Simulation summary

Calculations on the bond scission of adsorbed CHCHCHCHCHO that gives CHCHCHCCHO* and H* on copper (111) with optB88-vdW//rev-vdW-DF2 (remark: not checked against measurements) yield a reaction energy E_rxn, non-interacting separate adsorbates of 0.50 eV. Calculations on B2 ScAg (space group Pm-3m) (r2SCAN structure) with r²SCAN + Boltzmann transport with a constant relaxation time (remark: this method missed its lab check on Hall coefficients for a constant mean free path) yield a low-field Hall coefficient R0 at T = 295 K of 0.454 ×10⁻¹⁰ m³/C. With HSE06, we obtain for the Pt interstitial (Pt(i)) in tetragonal stannous oxide a Pt–Sn nearest-neighbour bond length for charge 0 of 2.48 Å. Calculations on the band of the torsion of CH3 bonded to N (mixed with the torsion of CH3 bonded to C; Hf-N stretch of N bonded to two C and Hf; one mode per cell) at the reacting site after the step Si-H* + Hf(NEtMe)4 → Si-Hf(NEtMe)3* + HNEtMe on Si(111) with each topmost Si atom capped by a single H (1.2 nm² supercell) with PBEsol (remark: not checked against measurements; the product may have lower forms; rough, from few k-points) yield an IR intensity per cell summed over both in-plane directions of 6.5 km/mol. Calculations on a lone Cl ad-atom directly on AlN(10-10), with no layer in between with HSE06//r²SCAN+rVV10 (remark: the same calculation in r2SCAN+rVV10 missed its lab check on barriers) yield a hopping diffusion barrier E_hop along the next-easiest direction after the easiest of 1.758 eV. Calculations on the aqueous-phase ligand substitution [Zn(H2O)6]²⁺ + C2H6O7P2²⁻ → [Zn(C2H6O7P2)(H2O)4] + 2 H2O (ligand, in any protonation state: 1-hydroxyethane-1,1-diphosphonate) with PBE0-D3(BJ)/SMD//B3LYP-D4 with 12 explicit outer waters (remark: the same calculation in ωB97M-V/SMD missed its lab check; the method's mean absolute error on like measurements is 2.2 log units) yield a log stability constant (log₁₀ K) at 25 °C of 5.8. Calculations on the gas-phase dissociative ionization e⁻ + Cu(nacnac)(CO) → Cu(nacnac)⁺ + CO + 2 e⁻ (nacnac: N,N'-dimethyl-2,4-pentanediiminato) with ωB97M-V//ωB97X-D3(BJ) (remark: not checked against measurements) yield a thermochemical reaction threshold ΔE(0 K) of 7.86 eV. With ωB97X-D3(BJ), we obtain for gaseous Hf(NH2)2(NMe2)2⁺ (doublet, cation of: diamidobis(dimethylamido)hafnium) a lowest spin population on any dimethylamino ligand from Hirshfeld analysis of 0.09 and a highest sum of Hirshfeld atomic spin populations over one dimethylamido ligand of 0.91. Calculations on the reaction Si3H8* → SiH3SiH2SiH2* + H* on Si-terminated tetragonal MoSi2(112) with optB88-vdW//rev-vdW-DF2 (remark: the same calculation in rev-vdW-DF2 missed its lab check) yield an activation energy (Ea) relative to the adsorbed reactant state of 0.39 eV and an energy of the activated complex relative to the reactant in the gas phase of -0.25 eV. Calculations on Ni migration by the vacancy mechanism in wurtzite ZnO (space group P63mc) (path: the lowest for long-range travel within one plane, on Zn's site, paired with a vacancy of Zn, charge -2) with r2SCAN (remark: a rival form or path lies close; the supercell may bias an open shell's anisotropy; not checked against measurements) yield a lowest eigenvalue of the saddle-point elastic dipole tensor relative to the orientation-averaged ground state (positive for lattice expansion) of -10.0 eV, a ΔP2 (ΔP1 ≤ ΔP2 ≤ ΔP3), principal values of the saddle-point elastic dipole minus the orientation-averaged ground-state dipole, positive = expansive of -4.9 eV and a largest principal value of the saddle-point elastic dipole tensor relative to the orientationally averaged ground-state dipole tensor (positive for lattice expansion) of -1.7 eV. With r2SCAN, we obtain for an In atom (bonded to 5 O; to 6 O without the defect; 2.33 Å from the defect) at an O vacancy (charge 0; the missing O was bonded to 3 In and 1 Zn; nearest metals In at 1.2 Å, Zn at 2.1 Å, In at 2.3 Å, In at 3.1 Å and In at 3.2 Å) in amorphous In-Zn oxide (In:Zn = 1:2) (remark: such values missed their lab check, which had only other elements; a learned potential made the glass; the structure isn't a minimum in HSE06) a QCC C_Q for In-115 of -230 MHz and an EFG tensor asymmetry of 0.73. With HSE06//r²SCAN+rVV10, we obtain for the (111) surface of cubic bixbyite In2O3, initially clean, following adsorption of 1.7 HF nm⁻² (surface unit cell of 1.78 nm²) a slab VBM vs. vacuum of -6.87 eV and a slab EC relative to the vacuum level of -4.48 eV. With LAK on r²SCAN geometries, we obtain for an O atom (bonded to 2 In and 1 Ga; 3.30 Å from the defect) at interstitial H (charge +1; as a hydroxyl; nearest metals Zn at 2.4 Å, Zn at 2.5 Å, Ga at 2.6 Å, In at 2.8 Å and Zn at 2.8 Å) in amorphous InGaZnO4 generated with a cooling rate of 270 K/ps (remark: such values missed their lab check; a learned potential made the glass; includes a lasting rearrangement of the glass) a ¹⁷O quadrupolar coupling constant C_Q of 4.72 MHz. With CCSD(T)//ωB97X-D3(BJ), we obtain for gaseous AlMe2(OSiH3) (name: dimethyl(siloxo)aluminium) (remark: not checked against measurements) a vertical IE of 10.07 eV, an IP_ad of 9.24 eV, an adiabatic EA of 0.16 eV and an anion VDE of 1.03 eV. Calculations on reacted dicobalt hexacarbonyl tert-butylacetylene (split into C10H10Co2O4 (on Ir), CO (on Ir and O) and CO2 (with O from the slab, with no bond to the surface)) on (2×2) phase of fcc-site O on Ir(111) at 1/4 ML coverage (coverage 0.98 × 10¹⁴ cm⁻²) with r²SCAN on r²SCAN+rVV10 geometries (remark: other products may be lower) yield an adsorbate-modified work function of 5.49 eV. Calculations on H on N's site in alpha-Si3N4 (space group P31c) (on the 2a site with 3 Si neighbours at a mean 1.73 Å) with DD-RSH-CAM (remark: a further charge may be stable; the carriers may be the host's own; a charge may not be stable) yield a lowest value of q among the stable charge states of -4 e. With PBE0-D3(BJ)//ωB97X-D3(BJ), we obtain for the gas-phase ion-pair formation e⁻ + Rh(MeCp)(CO) → Rh(MeCp)⁻ + CO⁺ + e⁻ (remark: not checked against measurements; a ground state's spin is unsure) a thermochemical reaction threshold ΔE(0 K) of 15.47 eV. Calculations on Ti(CH3CH(CH3)OH)(CH3CH(CH3)O)3N adsorbed on N/Ti-terminated TiN(100) with RPBE//rev-vdW-DF2 (remark: the same calculation in rev-vdW-DF2 missed its lab check) yield a formation energy relative to Ti(s), CH4(g), H2O(g), NH3(g) and H2(g) of 7.59 eV. Calculations on ZrO2 with the monoclinic P21/c structure and dual cation substitution by In (6.25%) and Nb (6.25%) (zero stress, one Zr28In2Nb2O64 special quasirandom structure (SQS)) with r²SCAN+rVV10 (remark: not checked against measurements) yield an energy relative to the polar orthorhombic Pca2_1 phase of -27.2 meV per formula unit. With scalar-relativistic ωB97M-V, we obtain for an isolated pair of neutral Mg and In atoms (lowest electronic state found, relative to the separate atoms) (remark: not checked against measurements) an interatomic potential energy U(r) at r = 0.5 Å of 1126.9 eV, an interatomic potential energy U(r) at r = 0.6 Å of 645.6 eV, an interatomic potential energy U(r) at r = 0.7 Å of 397.6 eV, an interatomic potential energy U(r) at r = 0.8 Å of 257.4 eV, an interatomic potential energy U(r) at r = 0.9 Å of 164.9 eV and an interatomic potential energy U(r) at r = 1 Å of 104.3 eV. Calculations on an O atom (neighbours In at 2.01 Å (which has 5 O), In at 2.08 Å (6 O), In at 2.16 Å (5 O); 2.69 Å from the defect) at an O vacancy (charge +2; the missing O was bonded to 2 In and 2 Zn; nearest metals Zn at 2.2 Å, In at 2.4 Å, In at 2.5 Å, Zn at 2.7 Å and Ga at 3.4 Å) in a-InGaZnO (In:Ga:Zn = 3:1:1) (convolved with a 1 eV broadening function, energies calibrated on the observed peak of ZnO) with LAK with a full core hole on r²SCAN geometries (remark: such values missed their lab check; a learned potential made the glass) yield an O K-edge XANES onset energy at σ = 0.25 Mb of 531.18 eV, a center of gravity of the O K-edge absorption from 528 to 548 eV of 538.36 eV, a photon energy of the 1st of 4 absorption maxima at the oxygen K edge of 532.8 eV, an O K-edge XAS peak position (peak 2 of 4) of 537.3 eV, an E_peak (O K-edge absorption, peak 3 of 4) of 540.5 eV and a position of the 4th of 4 absorption peaks at the O K edge of 545.9 eV. Calculations on two CsCl-type RhAl(110) crystals separated by 7 atomic planes of rock-salt TiN(111) with Ti termination (lowest layer named first, shared in-plane supercell holding 6:10:6 surface cells, peak strain 1.7%, angle between close-packed rows across the lower interface 19°, across the upper 19°) with PBEsol (remark: the same calculation in r2SCAN missed its lab check; an idealized interface) yield an adhesion work between TiN and the top RhAl of 4.00 J m⁻². With a collision-limit estimate on CCSD(T)//PBE0-D3(BJ), we obtain for the gas-phase reaction AlMe2(hmds) → AlMe2 + hmds (hmds: bis(trimethylsilyl)amido) (remark: not checked against measurements) a log₁₀ of the upper-bound high-pressure-limit rate coefficient in s⁻¹ at 200 °C of -32.2, a log₁₀ of the upper-bound high-pressure-limit rate coefficient in s⁻¹ at 300 °C of -23.0 and a log₁₀ of the upper-bound high-pressure-limit rate coefficient in s⁻¹ at 400 °C of -16.6. Calculations on the gas-phase dissociative ionization e⁻ + SeMe(vinyl) → Se(vinyl)⁺ (rearranged) + CH3 + 2 e⁻ with r²SCAN-D4//ωB97X-D3(BJ) (remark: not checked against measurements; a ground state's spin is unsure) yield a thermochemical reaction threshold ΔE(0 K) of 10.89 eV. Calculations on the reaction Ni(Me-amd)* + O* → Ni* + CH3NC(CH3)(O)NCH3* on Ni(111) (Me-amd: N,N'-dimethylacetamidinate) with optB88-vdW//rev-vdW-DF2 (remark: this method puts whole depositions too far uphill) yield a reaction energy E_rxn, non-interacting separate adsorbates of 1.53 eV. Calculations on gaseous SiH2(OMe2) (name: (dimethyl ether)dihydridosilicon) with ωB97M-V//ωB97X-D3(BJ) yield a Si 3p AO contribution to the excess-electron MO (fragmented anion) of 99 % and a √⟨r²⟩ for the orbital holding the added electron in the fragmented anion of 2.0 Å. Calculations on SiF3CH3 adsorbed on Ni-terminated δ-Ni2Si(100) (axes b < a < c) with rev-vdW-DF2 yield a length of the C–H bond in the adsorbed state of 1.10 Å, a length of the C–Si bond in the adsorbed state of 1.83 Å and a longest Si–F bond in the adsorbed species of 1.61 Å. Calculations on the second intermediate in the aqueous cleavage of the Si-O bond of SiF3-OGe(OH)3 (a cluster model of SiGe's oxide) by OH⁻ (3 further explicit waters, etchant at 1 mol/L, associative path; at this point: adduct) with B3LYP-D4/C-PCM yield a silicon–oxygen separation along the bond to the leaving group of 1.751 Å. With rev-vdW-DF2, we obtain for the band of the O-H stretch of weakly hydrogen-bonded OH bonded to Hf and Si (one mode per cell) at the reacting site after the step Hf-O-H* + HfCl4 → Hf-O-HfCl3* + HCl (earlier: HfCl4 binds at O-H and loses Cl as HCl, then H2O replaces the grafted group's Cl with OH, releasing HCl (three times)) on OH-terminated α-cristobalite SiO2(101) with 4.9 single Si-OH groups per nm² (1.6 nm² supercell) (remark: such values missed their lab check in r2SCAN+rVV10; the product may have lower forms) a harmonic normal-mode frequency of 3408 cm-1. With r²SCAN with semicore states, we obtain for an O atom (bonded to 2 Ga and 1 Zn at 1.85 to 2.08 Å) in a-InGaZnO (In:Ga:Zn = 1:1:2) (pristine structure from quench run 6) (remark: such values missed their lab check; a learned potential made the glass) a ¹⁷O quadrupolar coupling constant C_Q of -4.07 MHz. With RPBE on r²SCAN+rVV10 geometries, we obtain for Ag adatom on a free-standing graphene sheet with a C monovacancy edged by 3 N dopants, one on each rim site (remark: the same calculation in r2SCAN+rVV10 missed its lab check) a −ΔE_ads at the most stable site, relative to the free atom of 1.26 eV, a saddle-point energy for permeation relative to the free atom of 3.29 eV, an energy at the most stable site relative to an adatom on the pristine sheet of -1.50 eV and an energy of the penetration transition state referenced to the adatom on the pristine sheet of 3.04 eV. With r²SCAN+rVV10//rev-vdW-DF2, we obtain for the reaction Rh(acac)3(g) + 3/2 CH3CH2OH(g) → Rh(s) + 3 Hacac(g) + 3/2 CH3CHO(g) (Hacac: acetylacetone (enol), acac: acetylacetonate) (remark: this method missed its lab check, putting depositions too far uphill) a ZPE-uncorrected reaction energy (electronic energies only) of 0.97 eV, a ΔrG at 200 °C, pi = 1 bar for every gas of -1.11 eV, a ΔrG at 300 °C, pi = 1 bar for every gas of -1.48 eV and a ΔrG at 400 °C, pi = 1 bar for every gas of -1.85 eV.